molybdenum disilicide in I4/mmm, no. 139, nickel diffusion by exchange with a vacancy, occupying the Si lattice site, associated with a missing Si atom by optB86b-vdW on r2SCAN geometries (remark: the same calculation in r2SCAN missed its lab check; may not be converged with the cell's size) → Q at fixed vacancy concentration 0.75 eV
Ti2CN in I4_1/amd, no. 141, tungsten diffusion by exchange with a vacancy, alloy with ordered site occupancy, diffusing atom at a Ti lattice site, forming a pair with a missing Ti atom by optB86b-vdW on r2SCAN geometries (remark: the same calculation in r2SCAN missed its lab check) → Q at fixed vacancy concentration 4.36 eV
TaN in P-6m2, Ti migration by the vacancy mechanism, on Ta's site, paired with a vacancy of Ta by PBEsol on r2SCAN geometries (remark: the same calculation in r2SCAN missed its lab check; a lower path may be missing) → Q at fixed vacancy concentration 3.56 eV
tantalum disilicide in P6_222, no. 180, tungsten diffusion by exchange with a vacancy, occupying the Ta lattice site, associated with a missing Ta atom by DFT-r2SCAN (remark: this method missed its lab check; a lower path may be missing) → Q at fixed vacancy concentration 5.85 eV
divanadium nitride in P-31m, no. 162, copper diffusion by exchange with a vacancy, occupying the V lattice site, associated with a missing V atom by PBEsol on r2SCAN geometries (remark: the same calculation in r2SCAN missed its lab check) → Q at fixed vacancy concentration 2.51 eV
Al3Sc in Pm-3m, Cr migration by the vacancy mechanism, on Al's site, paired with a vacancy of Al by PBEsol on r2SCAN geometries (remark: the same calculation in r2SCAN missed its lab check) → Q at fixed vacancy concentration 1.33 eV
molybdenum mononitride in Pnma, no. 62, silicon diffusion by exchange with a vacancy, on the Mo site, paired with a V_Mo, axes b < c < a by RPBE on r2SCAN geometries (remark: the same calculation in r2SCAN missed its lab check; the perfect host can distort, which makes this less sure; a structure wasn't relaxed in its final electronic state; may not be converged with the cell's size) → Q at fixed vacancy concentration 1.87 eV
tungsten carbide in P-6m2, no. 187, manganese diffusion by exchange with a vacancy, occupying the W lattice site, associated with a missing W atom by optB86b-vdW on r2SCAN geometries (remark: the same calculation in r2SCAN missed its lab check) → Q at fixed vacancy concentration 3.73 eV
titanium trialuminide in I4/mmm, no. 139, tin diffusion by exchange with a vacancy, occupying the Al lattice site, associated with a missing Al atom by DFT-r2SCAN (remark: this method missed its lab check; an upper bound) → Q at fixed vacancy concentration 0.74 eV
HfN in Fm-3m, Mn migration by the vacancy mechanism, on N's site, paired with a vacancy of N by PBEsol on r2SCAN geometries (remark: the same calculation in r2SCAN missed its lab check) → Q at fixed vacancy concentration 2.32 eV
pentatitanium trisilicide in P6_3/mcm, no. 193, sodium diffusion by exchange with a vacancy, occupying the Ti lattice site, associated with a missing Ti atom by optB86b-vdW on r2SCAN geometries (remark: the same calculation in r2SCAN missed its lab check) → Q at fixed vacancy concentration 2.53 eV
RuAl in Pm-3m, Li migration by the vacancy mechanism, on Al's site, paired with a vacancy of Al by optB86b-vdW on r2SCAN geometries (remark: the same calculation in r2SCAN missed its lab check; a structure wasn't relaxed in its final electronic state; an upper bound; the vacancy wasn't relaxed in its final electronic state) → Q at fixed vacancy concentration 2.81 eV
tungsten disilicide in I4/mmm, no. 139, platinum diffusion by exchange with a vacancy, occupying the W lattice site, associated with a missing W atom by DFT-r2SCAN (remark: this method missed its lab check; may not be converged with the cell's size; an upper bound) → Q at fixed vacancy concentration 6.35 eV
CoSi2 in Fm-3m, Sn migration by the vacancy mechanism, on Si's site, paired with a vacancy of Si by DFT-r2SCAN (remark: this method missed its lab check; a structure wasn't relaxed in its final electronic state) → Q at fixed vacancy concentration 1.26 eV
TaC in Fm-3m, W migration by the vacancy mechanism, on Ta's site, paired with a vacancy of Ta by PBEsol on r2SCAN geometries (remark: the same calculation in r2SCAN missed its lab check) → Q at fixed vacancy concentration 5.19 eV
vanadium nitride in P-6m2, no. 187, copper diffusion by exchange with a vacancy, occupying the V lattice site, associated with a missing V atom by optB86b-vdW on r2SCAN geometries (remark: the same calculation in r2SCAN missed its lab check; a structure wasn't relaxed in its final electronic state) → Q at fixed vacancy concentration 2.02 eV
Nb2N in P-31m, Mo migration by the vacancy mechanism, on Nb's site, paired with a vacancy of Nb by PBEsol on r2SCAN geometries (remark: the same calculation in r2SCAN missed its lab check; a lower path may be missing) → Q at fixed vacancy concentration 3.19 eV
nickel monosilicide in Pnma, no. 62, sodium diffusion by exchange with a vacancy, Si-substitutional, in a pair with V_Si, axes chosen so that c > a > b by optB86b-vdW on r2SCAN geometries (remark: the same calculation in r2SCAN missed its lab check) → Q at fixed vacancy concentration 1.43 eV
tantalum hemicarbide in P-3m1, no. 164, cobalt diffusion by exchange with a vacancy, occupying the Ta lattice site, associated with a missing Ta atom by DFT-r2SCAN (remark: this method missed its lab check) → Q at fixed vacancy concentration 2.30 eV
TiAlN2 in I41/amd, Mn migration by the vacancy mechanism, an ordered alloy, on N's site, paired with a vacancy of N by RPBE on r2SCAN geometries (remark: the same calculation in r2SCAN missed its lab check; a lower path may be missing) → Q at fixed vacancy concentration 2.14 eV
TiN in Fm-3m, Ag migration by the vacancy mechanism, on N's site, paired with a vacancy of N by DFT-r2SCAN (remark: this method missed its lab check) → Q at fixed vacancy concentration 3.54 eV
copper dialuminide in I4/mcm, no. 140, manganese diffusion by exchange with a vacancy, occupying the Al lattice site, associated with a missing Al atom by DFT-r2SCAN (remark: this method missed its lab check; an upper bound) → Q at fixed vacancy concentration 0.58 eV
Nb4N3 in I4/mmm, no. 139, copper diffusion by exchange with a vacancy, occupying the Nb lattice site, associated with a missing Nb atom by RPBE on r2SCAN geometries (remark: the same calculation in r2SCAN missed its lab check) → Q at fixed vacancy concentration 3.07 eV
niobium monocarbide in Fm-3m, no. 225, cobalt diffusion by exchange with a vacancy, occupying the Nb lattice site, associated with a missing Nb atom by optB86b-vdW on r2SCAN geometries (remark: the same calculation in r2SCAN missed its lab check; a lower path may be missing) → Q at fixed vacancy concentration 3.75 eV
niobium nitride in P-6m2, no. 187, copper diffusion by exchange with a vacancy, occupying the N lattice site, associated with a missing N atom by optB86b-vdW on r2SCAN geometries (remark: the same calculation in r2SCAN missed its lab check) → Q at fixed vacancy concentration 1.95 eV
titanium disilicide in Fddd, no. 70, nickel diffusion by exchange with a vacancy, substitutional on the Si site, paired with V_Si, lattice parameters a < b < c by DFT-r2SCAN (remark: this method missed its lab check) → Q at fixed vacancy concentration 0.40 eV
nickel monoaluminide in Pm-3m, no. 221, silicon diffusion by exchange with a vacancy, occupying the Al lattice site, associated with a missing Al atom by optB86b-vdW on r2SCAN geometries (remark: the same calculation in r2SCAN missed its lab check; an upper bound) → Q at fixed vacancy concentration 1.65 eV